DFT results

* HfGaScO₅ in P1̄: r2SCAN formation energy -3.25 eV per atom
* Cu2Pd3Te4 in Fd-3m: r2SCAN+rVV10 formation energy -0.17 eV per atom
* Cu₄Y₃ in Immm: r2SCAN formation energy -0.23 eV per atom
* Bi₃O₄ in P1: r2SCAN+rVV10 formation energy -1.24 eV per atom
* VCr₂O₆ in Cm: r2SCAN+U formation energy -2.24 eV per atom
* Mn₅Nb₂Ti₃ in P4/mmm: r2SCAN formation energy -0.07 eV per atom
* K14(Se3)(PO4)4 in P1: r2SCAN formation energy -2.17 eV per atom
* IrSr₂SiSe₆ in P2₁: r2SCAN formation energy -1.20 eV per atom